{"compound": "amorphous InGaZnO4 (cooled at 270 K/ps)", "system": "In atom (neighbours O at 2.09, 2.12, 2.14, 2.25, 2.31 and 2.40 Å; nearest metal Zn at 2.99 Å; 2.75 Å from the defect) at interstitial H (charge 0; as H on metal; nearest metals Zn at 1.7 Å, Zn at 1.9 Å, In at 2.7 Å, Ga at 2.9 Å and Ga at 3.1 Å)", "method": "HSE06 on r²SCAN geometries", "remark": "a learned potential made the glass; the structure isn't a minimum in HSE06; this form is never the stable one in HSE06", "spin-up minus spin-down s-electron count in the atomic PAW sphere [electrons]": -0.002, "α minus β p-electron population in the atom's PAW sphere [electrons]": -0.002, "d spin density integrated over the atom's PAW sphere [electrons]": -0.001}